First-principles data

HSE06 gives the (20-1) surface of Cu2(OH)3Cl (space group P21/m) (ending in 2 O over H, from the bulk band edges) an ionization potential of 7.28 eV.